DFT results

## Pd4CuIn (space group C2/m), Pt substituting for Pd (next to 2 Cu, 3 In and 7 Pd), 1 in 24
r²SCAN results
near-Fermi-level density of states (DOS, window half-width ≈ 0.4 eV): 0.491 states/eV per atom

## LaMnFeSi2 (space group I-4m2), neutral Si-on-Mn antisite, 25-atom cell, from the pure elements
GGA-PBEsol results
formation energy E_f: 0.4 eV

## orthorhombic Cd3 Mg1 S2 Se2 (space group Amm2), neutral vacancy on the S sublattice (next to 4 Cd), 32 atoms per supercell, pure elements as reference
PET-OMAD-S (machine-learned potential) results
formation energy E_f: 2.5 eV

## Rh2O3(II)-type ferric oxide (100) surface, slab thickness = 13.8 Å
r²SCAN results
electron work function: 5.0 eV
measured: Fe2O3 (R-3c): work function 5.4 eV

## Nb2 W1, (001)-oriented film, thickness of about 10 Å, with substitution of the outermost Nb by Mo
GGA-PBEsol results
near-Fermi-level density of states (DOS, window half-width ≈ 0.2 eV): 1.558 states/eV per atom

## HgPbO3 (space group R-3), (11-20) surface, 8.7 Å film
HSE results
calculated E_gap: 1.0 eV

## monoclinic Mn1 Pt1 Se4 (space group C2/m), two-dimensional crystal, layer count 2
r²SCAN results
remark: not the ground state
electron work function: 5.4 eV

## monoclinic Ge1 Rh4 Sc2 Zn1 (space group C2/m)
r²SCAN results
lattice constant a: 7.562 Å
b lattice parameter: 4.368 Å
c: 7.566 Å
volumetric mass density: 9.012 g/cm³
average distance from each atom to its closest neighbor: 2.653 Å
mean bond length at the Ge site for 8-fold coordination: 2.655 Å

## orthorhombic ordered Ba0.5Sr0.5Al (110) surface (space group Cmcm), slab thickness = 13.1 Å
MS1 results
remark: doubtful: it includes the strain energy of another functional's geometry
surface energy σ: 0.6 J/m^2

## double perovskite strontium aluminum tantalate (space group Fm-3m), Zn atom occupying a Ta lattice site, sublattice concentration 1/4
DFT-LDA results
remark: doubtful: the moment doesn't fit the electron count, so bands are partly filled on this k-mesh
total magnetic moment per cell: 2.358 μ_B
largest local spin magnetic moment μ_spin: 0.137 μ_B

## roterbärite (CuPdBiSe3), (010) surface, slab thickness = 4.0 Å
GGA-PBEsol results
electron affinity χ: 4.8 eV

## orthorhombic Fe1 Ni4 Pd2 Pt1 (space group Pmmm), neutral Fe-on-Ni antisite (next to 4 Ni, 4 Pd and 4 Pt), 32 atoms per supercell
GGA-PBEsol results
near-Fermi-level density of states (DOS, window half-width ≈ 0.4 eV): 1.151 states/eV per atom
electron spin polarization in an energy window around EF: -42.27 %
total magnetic moment per cell: 28.12 μ_B
largest local spin magnetic moment μ_spin: 3.000 μ_B

## orthorhombic Al1 Ir3 Rh3 Ti1 (space group Fmmm)
r²SCAN results
formation energy per atom: -0.6 eV per atom

## triclinic As2 Cu1 Mn2 O8 (001) surface (space group P-1), slab thickness = 6.2 Å
PET-OMat-S (machine-learned potential) results
surface energy σ: 0.3 J/m^2

## orthorhombic Ba1 Cd1 S2 (001) surface (space group Pnma), slab thickness = 6.9 Å
TASK results
electron affinity χ: 2.6 eV

## monoclinic ordered Sc2S0.5Se2.5 (space group C2/m), neutral vacancy on the Sc sublattice (next to 1 S and 5 Se), 30 atoms per supercell
HSE results
near-Fermi-level density of states (DOS, window half-width ≈ 0.4 eV): 0.097 states/eV per atom

## rhombohedral ordered Zr0.25Ti0.75Te2 (space group R-3m), two-dimensional crystal, layer count 2
mTASK results
calculated E_gap: 0.0 eV

## AuAgBiSe3 (space group P21/m), neutral Ag vacancy, 24-atom cell, from the pure elements
HSE results
remark: doubtful: it includes the strain energy of another functional's geometry
formation energy E_f: -0.1 eV

## monoclinic Ag5 Al7 Y1 (space group C2), neutral Al-on-Ag antisite (next to 4 Ag and 6 Al), 26 atoms per supercell
r²SCAN results
avg. 1NN radial relaxation around the defect (+ outward, − inward): 0.002 Å
greatest distance moved by any host atom: 0.102 Å

## NiAu5, (100) film, about 13 Å thick ({100} on the underlying tetragonal axes), with Cu for the outermost Au
GGA-PBEsol results
average distance from each atom to its closest neighbor: 2.580 Å
geometric thickness (center to center of the outermost atoms): 10.92 Å
substituent–host nearest-neighbor distance in the film: 2.459 Å

## HfZr2 (space group Cmcm)
PET-OMAD-S (machine-learned potential) results
volume: 22 Å³/atom

## Hf3NbMo2N6 (space group R3), W substituting for Hf (site 3 of 3), 1 in 12
HSE results
remark: doubtful
substitutional energy: 2.4 eV

## Ca2SnTe3 (space group P-3m1), (11-20) surface, 6.7 Å film
HSE results
electron affinity χ: 3.5 eV

## MnRhTe (space group F-43m)
PET-OMat-S (machine-learned potential) results
softest optical mode frequency at q = 0 (negative if unstable): 156.3 cm⁻¹